Computed values

## InPt₅Si (P4/mmm, #123)
r2SCAN meta-GGA results
shear modulus: 75 GPa
Young's modulus: 202 GPa

## Pt₉Sc₅Si₇ (P-6, #174)
r2SCAN meta-GGA results
shear modulus: 83 GPa
Young's modulus: 214 GPa